First-principles data

According to r2SCAN, vanadium replacing Sc (site 1 of 2) in orthorhombic Sc3Te4 (Cmmm) (sublattice concentration 1/12) has an a of 8.371 Å, a b lattice parameter of 11.53 Å, a lattice parameter c of 4.126 Å, a ⟨d⟩ from the doped site to its 6 NNs of 2.874 Å and a change in cell volume per atom of -0.411 %.

According to LDA, a neutral Ca vacancy (next to 2 Au, 6 Ca and 6 Pt) in Ca6Pt5Au (Immm) (24-atom cell, from the pure elements) (remark: doubtful: it includes the strain energy of another functional's geometry) has a ΔEf of 3.3 eV.

At the PBEsol level, tetragonal Mg3Ge2 (P4_32_12) shows an a of 5.306 Å, a lattice parameter c of 13.93 Å, a ρ_calc of 3.696 g/cm^3, an average nearest-neighbour interatomic distance of 2.705 Å and a shortest nearest-neighbor distance of 2.608 Å.

At the r2SCAN level, a neutral O interstitial (O_i) in tetragonal ordered Cd0.5Zn0.5Te (P-4m2) (32-atom simulation cell) shows a maximum atomic displacement in the host lattice of 0.503 Å.